DFT results

We ran MACE-MPA-0+D3(BJ) (machine-learned potential) on a Cl substitutional on O in alpha-platinum(IV) oxide (P-3m1, trigonal) (site fraction 1/18) and found that its ΔE_sub is 1.15 eV.
When the (11-20) surface of InGaZnO4 (R3m) (6.7 Å film) is calculated with PBEsol, the electron affinity (EA) is 5.01 eV.
When the (010) surface of ordered GeS0.5Te0.5 (Cm, monoclinic) (film thickness 8.1 Å) is calculated with PBE, the mean nearest-neighbour distance is 2.527 angstrom, the height difference between the highest and lowest nuclei in the film is 6.376 angstrom and the minimum interatomic distance is 2.386 angstrom.
We ran PBEsol on a neutral Si vacancy (site 11 of 11) in GeSi11 (Cm) (36-atom cell) (remark: doubtful) and found that its net spin magnetisation per cell is 0.499 Bohr magnetons and its largest single-site spin moment (m_max) is 0.084 Bohr magnetons.
We ran revPBE on the (010) surface of Al5InAs6 (Cm, monoclinic) (film thickness 6.1 Å) and found that its VBM depth below vacuum is 5.14 eV.
We ran PBE on the (111) surface of Sr2CoH6 (Fm-3m, cubic) (film thickness 4.3 Å) and found that its E_vac − E_F is 1.34 eV.
We ran PBEsol on TiTaC (R3m, rhombohedral) and found that its unit-cell edge length a is 3.086 angstrom, its c lattice constant is 14.48 angstrom, its density is 10.04 g cm⁻³, its mean nearest-neighbour distance is 2.119 angstrom and its minimum interatomic distance is 2.098 angstrom.
When As substituting for Te (next to 2 Cd and 2 Zn) in Cd2ZnTe3 (Imm2) (16.7% As) is calculated with PBEsol, the unit-cell edge length a is 4.387 angstrom, the cell length b is 13.21 angstrom, the c lattice constant is 6.343 angstrom, the ⟨d⟩ from the doped site to its 4 NNs is 2.501 angstrom and the change in cell volume per atom is -4.231 %.
We ran PBEsol on the (010) surface of CdBiO2Br (P21/m) (6.3 Å film) and found that its mean nearest-neighbour distance is 2.223 angstrom, its height difference between the highest and lowest nuclei in the film is 4.708 angstrom and its minimum interatomic distance is 2.098 angstrom.
When the (111) surface of AuCu3-type ScIn3 (film thickness 5.1 Å) is calculated with PW91, the E_vac − E_F is 3.50 eV.
When the (010) surface of SnGeSb2Te5 (Cm, monoclinic) (film thickness 6.2 Å) is calculated with LDA (remark: doubtful: it includes the strain energy of another functional's geometry), the surface energy is 0.26 J m⁻².
When ZnO (I4/mmm) (under -0.8% of biaxial strain in the (001) plane) is calculated with HSE06@PBE, the calculated maximum gap around the Fermi energy is 2.644 eV and the calculated ε(lowest unoccupied) − ε(highest occupied) is 2.644 eV. Experiment gives unstrained ZnO (wurtzite, P63mc) a band gap of 3.37 eV (bulk).